We ran transition-state theory on HSE06-D3(BJ)//r2SCAN+rVV10 on the reaction O-H* + HfCp(OMe)3 → O-Hf(OMe)3* + CpH (HfCp(OMe)3 = (cyclopentadienyl)trimethoxohafnium) at a full inhibitor layer of aniline (bound by aniline + OH* → C6H6N* + H2O; 4.2 per nm²) on OH-terminated amorphous HfO₂ (6.7 OH nm⁻²) (supercell area 1.19 nm², p_gas = 10 Pa) (remark: not checked against measurements; from a constrained structure, not a true saddle; one patch of a glass that a learned potential made; the final products' energy is unknown; with estimated vibrations) and found that its log10(r_net / s⁻¹) per site at 150 °C, competing reactions neglected is -44.8, its log10(r_net / s⁻¹) per site at 250 °C, competing reactions neglected is -37.6 and its log10(r_net / s⁻¹) per site at 350 °C, competing reactions neglected is -32.7.